Computed values

r2SCAN+rVV10 predicts that the ligand transfer F* + B(NMe2)3 → NMe2* + BF(NMe2)2, which hands NMe2 to a top Ga atom (originally bonded to 3 F and 2 O) on fluorinated β-Ga₂O₃(010) with 11.6×10¹⁴ F/cm² (surface unit cell of 1.37 nm²) (remark: the surface is metastable, as it has a lower form) has a N-Ga distance at the transition state (a bond that the reaction forms) of 1.90 Å, a B-F distance at the transition state (a bond that the reaction forms) of 1.50 Å, a B-N distance at the transition state (a bond that the reaction breaks) of 2.45 Å, a F-Ga distance at the transition state (a bond that the reaction breaks, shorter of two) of 1.89 Å, a F-Ga distance at the transition state (a bond that the reaction breaks, longer of two) of 2.99 Å and a lower bound on the transition state's imaginary frequency of 92 cm-1.